Crystal; Theory; Remark; Isochoric specific heat capacity from harmonic phonons at 500 K [J/g·K]; Isochoric specific heat capacity from harmonic phonons at 600 K [J/g·K]
amorphous 59.7ZnO-29.8MgO-10.5Al2O3 (mol%); r2SCAN+rVV10; a learned potential made the glass; 0.721; 0.746